DFT results

monoclinic Hf3Ti3C5O [#8] was studied in r²SCAN, where its formation energy from the elements equals -1.35 eV atom⁻¹.
Within r²SCAN, tetragonal MgGa6GeP8 [#121] is found to have a formation energy from the elements of -0.48 eV atom⁻¹.
Within r²SCAN, orthorhombic Na3Sr2NbO6 [#70] is found to have a formation energy from the elements of -2.61 eV atom⁻¹.
Within r²SCAN+rVV10, tetragonal Cd5In6Al4S20 [#82] is found to have a formation energy from the elements of -0.92 eV atom⁻¹.